According to PBE+D3, Na4SiGeO6 (space group Cm) (2 + 2 superlattice) has a formation energy of -2.17 eV per atom.